Computed values

a-Ga-Zn-O (cation ratio Ga:Zn = 1:1), Zn atom (with a share of the trapped electrons; neighbours O at 2.00, 2.03 and 2.03 Å; nearest metal Ga at 2.36 Å; 2.88 Å from the defect) at interstitial H (charge -1; as a hydroxyl; nearest metals Ga at 2.5 Å, Ga at 2.6 Å, Zn at 2.6 Å, Zn at 2.9 Å and Zn at 3.4 Å) by r2SCAN (remark: not checked against measurements; a learned potential made the glass; metals trap two of the electrons; includes a lasting rearrangement of the glass; without the cell's charged background, about 0.2 eV higher per unit of positive charge; with the core hole its sign may differ) => initial-state zinc 1s core-electron binding energy minus its mean value in the film without defects 0.35 eV, Zn 1s binding energy shift without final-state effects, relative to the same atom in the absence of the defect 0.24 eV
a-In-Zn-O (cation ratio In:Zn = 1:2), Zn atom (bonded to 4 O; 3.85 Å from the defect) at an O vacancy holding one H (charge +1; as H on metal; the missing O was bonded to 1 In and 3 Zn; nearest metals Zn at 1.7 Å, In at 1.9 Å, Zn at 2.2 Å, Zn at 2.7 Å and In at 3.3 Å) by r2SCAN (remark: not checked against measurements; a learned potential made the glass; without the cell's charged background, about 0.2 eV higher per unit of positive charge; with the core hole its sign may differ) => initial-state zinc 1s core-electron binding energy minus its mean value in the film without defects -0.20 eV, Zn 1s binding energy shift without final-state effects, relative to the same atom in the absence of the defect 0.08 eV
amorphous In-Ga-Zn oxide (In:Ga:Zn = 3:1:1), Zn atom (bonded to 4 O; 3.91 Å from the defect) at interstitial H (charge -1; as H on metal; nearest metals Zn at 1.6 Å, In at 2.3 Å, In at 2.6 Å, Zn at 3.7 Å and Ga at 3.7 Å) by r2SCAN (remark: not checked against measurements; a learned potential made the glass; usually not the lowest form at this charge; includes a lasting rearrangement of the glass; without the cell's charged background, about 0.2 eV higher per unit of positive charge; with the core hole its sign may differ) => initial-state zinc 1s core-electron binding energy minus its mean value in the film without defects -0.21 eV, Zn 1s binding energy shift without final-state effects, relative to the same atom in the absence of the defect -0.03 eV
amorphous oxide with a metal composition of In:Ga:Zn = 2:1:1, Zn atom (bonded to 4 O; 2.59 Å from the defect) at interstitial H (charge +1; as a hydroxyl; nearest metals Zn at 2.6 Å, In at 2.7 Å, In at 3.0 Å, In at 3.0 Å and In at 3.0 Å) by r2SCAN (remark: not checked against measurements; a learned potential made the glass; includes a lasting rearrangement of the glass; without the cell's charged background, about 0.2 eV higher per unit of positive charge; with the core hole its sign may differ) => initial-state zinc 1s core-electron binding energy minus its mean value in the film without defects 0.09 eV, Zn 1s binding energy shift without final-state effects, relative to the same atom in the absence of the defect 0.08 eV
amorphous oxide with a metal composition of In:Ga:Zn = 1:3:6, Zn atom (bonded to 4 O; 3.44 Å from the defect) at an O vacancy holding one H (charge +1; as H on metal; the missing O was bonded to 1 Ga and 3 Zn; nearest metals Ga at 1.7 Å, Zn at 2.0 Å, Zn at 2.1 Å, Zn at 2.6 Å and Zn at 3.4 Å) by r2SCAN (remark: not checked against measurements; a learned potential made the glass; without the cell's charged background, about 0.2 eV higher per unit of positive charge; with the core hole its sign may differ) => initial-state zinc 1s core-electron binding energy minus its mean value in the film without defects -0.10 eV, Zn 1s binding energy shift without final-state effects, relative to the same atom in the absence of the defect 0.13 eV
amorphous Ga-Zn oxide (Ga:Zn = 1:5), Zn atom (neighbours O at 1.93, 1.99 and 2.13 Å; H at 1.61 Å; nearest metal Ga at 2.69 Å; 1.61 Å from the defect) at an O vacancy holding one H (charge -1; as H on metal; the missing O was bonded to 1 Ga and 3 Zn; nearest metals Ga at 1.6 Å, Zn at 1.8 Å, Zn at 2.1 Å, Zn at 2.7 Å and Ga at 3.2 Å) by r2SCAN (remark: not checked against measurements; a learned potential made the glass; metals trap two of the electrons, and in HSE06 such forms are almost never as stable as charge +1; without the cell's charged background, about 0.2 eV higher per unit of positive charge; with the core hole its sign may differ) => initial-state zinc 1s core-electron binding energy minus its mean value in the film without defects 0.68 eV, Zn 1s binding energy shift without final-state effects, relative to the same atom in the absence of the defect 0.32 eV
amorphous oxide with a metal composition of In:Ga:Zn = 1:4:1, Zn atom (bonded to 4 O; to 5 O without the defect; 2.20 Å from the defect) at an O vacancy (charge 0; the missing O was bonded to 1 In, 1 Ga and 1 Zn; nearest metals Ga at 1.5 Å, In at 1.6 Å, Zn at 2.2 Å, Ga at 3.3 Å and Ga at 3.6 Å) by r2SCAN (remark: not checked against measurements; a learned potential made the glass; with the core hole its sign may differ) => initial-state zinc 1s core-electron binding energy minus its mean value in the film without defects 0.49 eV, Zn 1s binding energy shift without final-state effects, relative to the same atom in the absence of the defect 0.60 eV
amorphous InGaZnO4 quenched at 3 K/ps, Zn atom (bonded to 4 O; 3.89 Å from the defect) at an O vacancy holding one H (charge -1; as H on metal; the missing O was bonded to 2 In and 2 Zn; nearest metals In at 1.7 Å, Zn at 1.9 Å, In at 2.1 Å, Zn at 2.4 Å and Ga at 3.4 Å) by r2SCAN (remark: not checked against measurements; a learned potential made the glass; it may ionize in a larger cell; metals trap two of the electrons, and in HSE06 such forms are almost never as stable as charge +1; without the cell's charged background, about 0.2 eV higher per unit of positive charge; with the core hole its sign may differ) => initial-state zinc 1s core-electron binding energy minus its mean value in the film without defects -0.20 eV, Zn 1s binding energy shift without final-state effects, relative to the same atom in the absence of the defect -0.46 eV
a-Ga-Zn-O (cation ratio Ga:Zn = 2:1), Zn atom (bonded to 4 O; 3.67 Å from the defect) at an O vacancy (charge +2; the missing O was bonded to 2 Ga and 1 Zn; nearest metals Ga at 2.0 Å, Ga at 2.4 Å, Zn at 2.9 Å, Ga at 3.0 Å and Zn at 3.7 Å) by r2SCAN (remark: not checked against measurements; a learned potential made the glass; includes a lasting rearrangement of the glass; without the cell's charged background, about 0.2 eV higher per unit of positive charge; with the core hole its sign may differ) => initial-state zinc 1s core-electron binding energy minus its mean value in the film without defects -0.10 eV, Zn 1s binding energy shift without final-state effects, relative to the same atom in the absence of the defect 0.51 eV
amorphous oxide with a metal composition of In:Ga:Zn = 4:1:1, Zn atom (bonded to 4 O; 2.66 Å from the defect) at interstitial H (charge -1; as H on metal; nearest metals Ga at 1.6 Å, Zn at 1.8 Å, In at 2.5 Å, Zn at 2.7 Å and Ga at 3.1 Å) by r2SCAN (remark: not checked against measurements; a learned potential made the glass; usually not the lowest form at this charge; includes a lasting rearrangement of the glass; without the cell's charged background, about 0.2 eV higher per unit of positive charge; with the core hole its sign may differ) => initial-state zinc 1s core-electron binding energy minus its mean value in the film without defects -0.21 eV, Zn 1s binding energy shift without final-state effects, relative to the same atom in the absence of the defect 0.10 eV
a-In-Zn-O (cation ratio In:Zn = 1:5), Zn atom (neighbours O at 1.95, 1.98 and 1.99 Å; H at 1.61 Å; nearest metal Zn at 2.82 Å; 1.61 Å from the defect) at interstitial H (charge -1; as H on metal; nearest metals Zn at 1.6 Å, Zn at 1.7 Å, Zn at 2.4 Å, Zn at 2.5 Å and In at 3.1 Å) by r2SCAN (remark: not checked against measurements; a learned potential made the glass; usually not the lowest form at this charge; without the cell's charged background, about 0.2 eV higher per unit of positive charge; with the core hole its sign may differ) => initial-state zinc 1s core-electron binding energy minus its mean value in the film without defects 0.23 eV, Zn 1s binding energy shift without final-state effects, relative to the same atom in the absence of the defect -0.10 eV
amorphous In-Zn oxide (In:Zn = 1:3), Zn atom (bonded to 4 O; 3.85 Å from the defect) at an O vacancy (charge +2; the missing O was bonded to 4 Zn; nearest metals Zn at 1.8 Å, Zn at 1.9 Å, Zn at 2.0 Å, Zn at 2.1 Å and Zn at 3.0 Å) by r2SCAN (remark: not checked against measurements; a learned potential made the glass; without the cell's charged background, about 0.2 eV higher per unit of positive charge; with the core hole its sign may differ) => initial-state zinc 1s core-electron binding energy minus its mean value in the film without defects -0.16 eV, Zn 1s binding energy shift without final-state effects, relative to the same atom in the absence of the defect 0.07 eV
a-Ga-Zn-O (cation ratio Ga:Zn = 1:2), Zn atom (bonded to 4 O; 3.33 Å from the defect) at an O vacancy holding one H (charge +1; as H on metal; the missing O was bonded to 4 Zn; nearest metals Zn at 1.7 Å, Zn at 1.9 Å, Zn at 2.1 Å, Zn at 2.4 Å and Zn at 3.4 Å) by r2SCAN (remark: not checked against measurements; a learned potential made the glass; without the cell's charged background, about 0.2 eV higher per unit of positive charge; with the core hole its sign may differ) => initial-state zinc 1s core-electron binding energy minus its mean value in the film without defects -0.10 eV, Zn 1s binding energy shift without final-state effects, relative to the same atom in the absence of the defect -0.10 eV
a-Ga-Zn-O (cation ratio Ga:Zn = 5:1), Zn atom (with a share of the trapped electrons; neighbours O at 1.93, 2.03 and 2.07 Å; nearest metal Ga at 2.48 Å; 1.55 Å from the defect) at an O vacancy holding one H (charge -1; as H on metal; the missing O was bonded to 2 Ga and 2 Zn; nearest metals Zn at 1.6 Å, Ga at 1.8 Å, Ga at 2.1 Å, Zn at 2.2 Å and Ga at 3.2 Å) by r2SCAN (remark: not checked against measurements; a learned potential made the glass; metals trap two of the electrons; without the cell's charged background, about 0.2 eV higher per unit of positive charge; with the core hole its sign may differ) => initial-state zinc 1s core-electron binding energy minus its mean value in the film without defects 0.29 eV, Zn 1s binding energy shift without final-state effects, relative to the same atom in the absence of the defect 0.60 eV
amorphous oxide with a metal composition of In:Ga:Zn = 2:1:3, Zn atom (bonded to 4 O; 2.77 Å from the defect) at an O vacancy holding one H (charge +1; as H on metal; the missing O was bonded to 3 In and 1 Zn; nearest metals In at 2.0 Å, In at 2.1 Å, Zn at 2.5 Å, In at 2.6 Å and Zn at 3.2 Å) by r2SCAN (remark: not checked against measurements; a learned potential made the glass; without the cell's charged background, about 0.2 eV higher per unit of positive charge; with the core hole its sign may differ) => initial-state zinc 1s core-electron binding energy minus its mean value in the film without defects 0.29 eV, Zn 1s binding energy shift without final-state effects, relative to the same atom in the absence of the defect 0.03 eV
amorphous oxide with a metal composition of In:Ga:Zn = 5:1:6, Zn atom (bonded to 4 O; 2.49 Å from the defect) at an O vacancy holding two H (charge 0; as one H on metal and a hydroxyl; the missing O was bonded to 2 In and 1 Ga; nearest metals Ga at 1.9 Å, In at 2.3 Å, In at 2.5 Å, Zn at 3.2 Å and Zn at 3.8 Å) by r2SCAN (remark: not checked against measurements; a learned potential made the glass; it may ionize in a larger cell; with the core hole its sign may differ) => initial-state zinc 1s core-electron binding energy minus its mean value in the film without defects -0.04 eV, Zn 1s binding energy shift without final-state effects, relative to the same atom in the absence of the defect 0.21 eV